PBEsol run on orthorhombic Zr₄RhCu in No. 65 finished: enthalpy of formation = -0.4 eV atom⁻¹
HSE06 run on ScGaNb2O8 in P-1, 2 + 2 superlattice finished: average bond length from Ga to its 6 closest atoms = 2.013 Å
HSEsol+SOC run on Nb2S3 in P21/m finished: theoretical bandgap = 0.0 eV
PBEsol run on orthorhombic ZrCuSi in No. 62 finished: enthalpy of formation = -0.7 eV atom⁻¹
SevenNet-0 (machine-learned potential) run on Ir2Co3Ni3 in Pmn21, 2 + 2 superlattice finished: volume per atom = 12 Å^3/atom
OFR2 run on monoclinic Co₂Ni₃Pt₃Al₄ in No. 6, 1 + 1 superlattice finished: magnetic moment = 0.2 μ_B/atom
LDA run on tetragonal MoFePt₂ in No. 123 finished: volume per atom = 14 Å^3/atom
r2SCAN run on rhombohedral HgCdSTe in No. 160 finished: volume per atom = 30 Å^3/atom
SevenNet-l3i5 (machine-learned potential) run on tetragonal NiSnN₂ in No. 122 finished: volume per atom = 13 Å^3/atom
PBEsol run on rhombohedral TiNi₂Al₂ in No. 160 finished: volume per atom = 13 Å^3/atom
HISS+SOC run on tetragonal YNi₂B₂C in No. 139 finished: theoretical bandgap = 0.0 eV; vs measured: band gap 0 eV (a metal, no gap)
WC run on orthorhombic HfMn₂Co₂Zn in No. 44, 1 + 1 superlattice (remark: not the ground state) finished: mean density of states in a window of roughly ±0.4 eV centred on E_F = 1.066 states/eV per atom, spin polarization around the Fermi energy = 8.51 %, largest local spin magnetic moment μ_spin = 1.044 Bohr magnetons